Simulation summary

(100)-oriented CoO with a clean surface, reaction Co(acnac)* + Hacnac(g) → Co(acnac)2* + H* (on O) (acnac = 4-iminopent-2-en-2-olate) at a top Co atom (originally bonded to 5 O), surface unit cell of 1.42 nm² by r2SCAN+rVV10 (remark: not checked against measurements; another spin state is close in energy) → reaction energy of the ligand's uptake -1.88 eV
fluorinated α-Al2O3(0001) with 10.2×10¹⁴ F/cm², reaction Al(acnac)2* + F* + Hacnac(g) → Al(acnac)3* + HF(g) (acnac = 4-iminopent-2-en-2-olate) at a top Al atom (originally bonded to 3 F and 3 O), rebuilt surface, 1.37 nm² simulation cell by rev-vdW-DF2//r2SCAN+rVV10 (remark: not checked against measurements; a state may be metastable; crowded by its periodic images; the surface has many rebuilt forms, and lower ones may exist) → reaction energy of the ligand's uptake 0.27 eV